Calculated properties

compound, space group, case, functional, remark, result
Si, No. 227, "substitutional B on the Si site at the interstitial-type Frank partial dislocation, Burgers vector 1/3⟨111⟩, line along ⟨110⟩, fault plane (111), core structure: 5/7 ring, with every atom fourfold, one defect per 15.4 Å of line", HSE06 on r2SCAN geometries, not checked against measurements, equilibrium charge state q at the dislocation core for E_F = E_VBM + E_g/2 -1 e; most stable charge state in the bulk with the Fermi level at mid-gap -1 e
an extra Al atom in porous organosilicate glass (SiCOH) with two methyl groups to three Si, -, Fermi level at mid-gap, r2SCAN, not checked against measurements; the glass is a bond-switching model, equilibrium charge state 1 e